DFT results

We ran MACE-MPA-0 (machine-learned potential) on monoclinic RhPt$_{2}$Si (rhodium platinum silicide) [No. 12] and found that its bulk modulus is 215 GPa.